Simulation summary

crystal & case & functional & remark & ΔG° at 25 °C [kJ mol⁻¹] \\
\hline
aqueous conversion of [Sb(NH2OH)(OH)3] (seesaw, singlet, ligand bound by 1 amine N, protonated at O on N) to [Sb(NH2O)(OH)2(H2O)] (seesaw, singlet, ligand bound by 1 O on N) & balanced by liquid water; ligand, in any protonation state: hydroxylamine & ωB97M-V/SMD//B3LYP-D4 with no outer waters & not checked against measurements & 8.5 \\
aqueous conversion of [In(C3H2O4)(OH)(H2O)3] (octahedral, singlet, ligand bound by 2 carboxyl O) to [In(C3H3O4)(OH)2(H2O)3] (octahedral, singlet, ligand bound by 1 carboxyl O, protonated at carboxyl O) & balanced by liquid water; ligand, in any protonation state: malonate & r2SCAN-D4/SMD//B3LYP-D4 with no outer waters & not checked against measurements & 24.1 \\